First-principles data

Compound  Symmetry  System  Functional  Result
GaSe  -  sheet  DFT (LDA)  electron affinity 4.20 eV
ZrTiSi2  Pmc21  4 + 4 superlattice  DFT-PBEsol  volume 16.0 Å³/atom
Co2GeSi  Pmn21  -  PET-OMat-S (machine-learned potential)  formation energy -0.35 eV/atom
CoNiCu2  P3m1, No. 156  -  DFT-PBE  formation energy 0.05 eV/atom
CdHgZn2S4  P3m1, No. 156  1:1 superlattice  LDA (VWN)  electron effective mass 0.09 m_e
CdCl2  -  2D sheet  PBE+D3(BJ)  formation energy -1.17 eV/atom
ZrNbCN  Pmm2, No. 25  4:4 superlattice  DFT-PBE  volume 11.8 Å³/atom
ZrTi  P-3m1, No. 164  4:4 superlattice  revPBE  density of states within about 0.4 eV of the Fermi level 1.285 states/eV per atom